rhombohedral BaTiO3 (R3m), Mn on Ba's site; HSE06 (remark: this method missed its lab check); highest stable charge state: 5 e; lowest stable charge state: -1 e
non-crystalline In-Ga oxide of metal composition In:Ga = 1:1, O atom (bonded to 2 In and 1 Ga at 1.83 to 2.24 Å), defect-free, quenched sample 5; r²SCAN with semicore states (remark: such values missed their lab check; a learned potential made the glass); ¹⁷O quadrupolar coupling constant C_Q: 5.40 MHz
a-InGaZnO (In:Ga:Zn = 1:1:4), O atom (bonded to 1 Ga and 2 Zn at 1.83 to 1.93 Å), defect-free, quenched sample 6; LAK on r²SCAN geometries (remark: such values missed their lab check; a learned potential made the glass); ¹⁷O quadrupolar coupling constant C_Q: 3.25 MHz
Os adatom on Ni(100); r²SCAN+rVV10 (remark: this method missed its lab check on barriers); adatom migration barrier for hopping in the most favourable direction: 1.095 eV; Ea (exchange mechanism, adatom with surface atom): 1.028 eV
interstitial O atom in the vicinity of the a-Al₂O₃/a-InGaZnO₄ interface, 0.5 Å into the amorphous InGaZnO4 from interface 2, bonded to 1 O + 1 Zn at charge +2, bonded to 1 Al + 2 In + 1 Zn at charge -2; HISS (remark: one site in one model; not converged with the cell's size; its depth differs with its charge; the same calculation in HSE06 missed its lab check); effective correlation energy U_eff at charge state 0: 0.41 eV
(101) face of alpha-cristobalite SiO₂ carrying 4.9 hydroxyls per square nanometre as single silanols, N atom (in a molecule with no bond to the surface; bonded to 2 H and C; accepting an H bond from O, donating an H bond to O) of intact adsorbed MeNH2, coverage 0.61 per nm²; r²SCAN+rVV10; N-H bond length (min): 1.01 Å; length of the longest nitrogen–hydrogen bond: 1.02 Å; N-C bond distance: 1.47 Å; acceptor···H separation in the H bond accepted from O–H: 1.52 Å; H···O distance as donor D in D–H···O: 2.24 Å; vertical position with respect to the top non-H surface atom prior to adsorption: 1.4 Å
H-terminated Si(100)-(2×1) (one H per dimer atom), band of the rock of CH3 bonded to N (mixed with the antisymmetric deformation of CH3 bonded to N; the highest in wavenumber of 3 such; one mode per cell) at the reacting site after the step Si-H* + Mo(NtBu)2(NMe2)2 → Si-Mo(NtBu)2(NMe2)* + HNMe2, 1.2 nm² cell; r²SCAN+rVV10 (remark: the product may have lower forms); relative weight of the specified vibration in the band: 63 %
non-crystalline Ga-Zn oxide of metal composition Ga:Zn = 2:1, O atom (neighbours Ga at 1.87 Å (which has 5 O), Zn at 1.87 Å (3 O), Zn at 1.93 Å (4 O)), defect-free, quenched sample 2, 1 eV broadening, energy scale calibrated to ZnO's measured peak; r²SCAN with half a core hole (remark: such values missed their lab check; a learned potential made the glass); photon energy of the 5th of 5 absorption maxima at the oxygen K edge: 547.1 eV
a-InGaZnO (In:Ga:Zn = 5:1:6), Zn atom (bonded to 5 O; 3.63 Å from the defect) at an O vacancy holding one H (charge -1; as H on metal; the missing O was bonded to 1 In, 1 Ga and 2 Zn; nearest metals Ga at 1.5 Å, Zn at 1.9 Å, In at 2.0 Å, Zn at 2.7 Å and Zn at 2.8 Å); r2SCAN (remark: not checked against measurements; a learned potential made the glass; it may ionize in a larger cell; metals trap two of the electrons, and in HSE06 such forms are almost never as stable as charge +1; without the cell's charged background, about 0.2 eV higher per unit of positive charge; with the core hole its sign may differ); initial-state Zn 1s core-level binding energy shift relative to the Zn average in the defect-free film: 0.11 eV; initial-state zinc 1s core-electron binding energy minus that of the same atom without the defect: 0.16 eV
non-crystalline In-Zn oxide of metal composition In:Zn = 2:1, O atom (bonded to 3 In at 2.07 to 2.21 Å), defect-free, quenched sample 6; r²SCAN with semicore states (remark: such values missed their lab check; a learned potential made the glass); ¹⁷O quadrupolar coupling constant C_Q: 5.05 MHz
o-hafnia (Pca2₁), carbon-carbon pair (C_O–C_O), charge +4, at a 4-fold site of O, C1 symmetry, local vibrational mode: the highest of 4, shared by the defect's C and C; HSE06 at r²SCAN's lattice (remark: its lab check passed, but had no case like this); vibrational frequency in the harmonic approximation: 1533 cm^-1
Cl adatom on Mo(211); r²SCAN+rVV10 (remark: this method missed its lab check on barriers; the slab's magnetism may be an artefact); adatom migration barrier for hopping in the most favourable direction: 0.517 eV; activation energy for surface diffusion by hopping, second-lowest-barrier direction: 0.690 eV